DFT results

(CH3)3CNH2 adsorbed on Mo(110) precovered with 2.3 (EtCp) per nm², 1.75 nm² cell / rev-vdW-DF2 / net Bader charge on the adsorbate: 0.00 e / work function change on adsorption: -0.19 eV / highest harmonic wavenumber of the adsorbate: 3383 cm-1